hcp Ni (#194), (10-11) face, 5.6 Å film | vdW-DF2 | D(E) averaged from about 0.2 eV below to about 0.2 eV above E<sub>F</sub> 2.093 states/eV per atom | spin polarization around the Fermi energy -84.67 % | maximum spin magnetic moment on a single atom 0.718 μB
tetragonal RuNi<sub>4</sub>Al<sub>5</sub> (#123) | PBEsol (remark: without LO-TO splitting) | highest Γ-point phonon frequency 384 1/cm
BaAg2Ge2, (100) film, about 9 Å thick, with Au for the outermost Ag | HSE06 | theoretical band gap 0.00 eV
Chevrel-phase SrMo<sub>6</sub>Se<sub>8</sub> | optB88-vdW | D(E) averaged from about 0.4 eV below to about 0.4 eV above E<sub>F</sub> 0.402 states/eV per atom
tetragonal Ta<sub>3</sub>WRu<sub>2</sub> (#123), (101) face, 6.0 Å film | HISS | theoretical band gap 0.00 eV
Nb2Pd (P4/nmm), Hf substituting for Nb (next to 13 Nb and 1 Pd), 1 in 16 | PBEsol | ΔE<sub>sub</sub> 0.30 eV
rhombohedral Pb<sub>3</sub>Sn<sub>2</sub>S<sub>2</sub>Se<sub>3</sub> (#160), (11-20) face, 8.4 Å film | MS0 (remark: doubtful: the cells may differ in a second way, such as a distortion that only some of them made, so their differences needn't come from the stated change) | IP 4.56 eV
orthorhombic Cd<sub>2</sub>HgS<sub>2</sub>Te (#44) | HSE06 | theoretical lowest direct band-gap energy E<sub>dir</sub> 0.885 eV
reidite (ZrSiO<sub>4</sub>) (#88), As<sub>Si</sub> center, 1 in 4 | PBEsol | net spin magnetization integrated over the cell 1 μB | maximum spin magnetic moment on a single atom 0.180 μB
Zr6InAl (Pm-3), neutral In vacancy, 32-atom cell, from the pure elements | HSE06 (remark: doubtful: it includes the strain energy of another functional's geometry) | E<sub>form</sub> 3.83 eV
tetragonal Ni<sub>3</sub>Cu<sub>4</sub> (#139), neutral V<sub>Cu</sub> center (site 2 of 2), 35-atom cell | r2SCAN (remark: doubtful) | spin polarization around the Fermi energy -42.36 % | net spin magnetization integrated over the cell 7.252 μB
CaPdF4 (I4/mcm), Bi substituting for Ca, 1 in 4 | vdW-DF-C09 | net spin magnetization integrated over the cell 0.926 μB | maximum spin magnetic moment on a single atom 0.227 μB